{"formula": "YZrCo2Zn", "sg": "Imm2", "xc": "DFT-r2SCAN", "elastic stiffness C44 [GPa]": 21.5, "elastic stiffness C55 [GPa]": 49.8, "elastic stiffness C66 [GPa]": 52.0}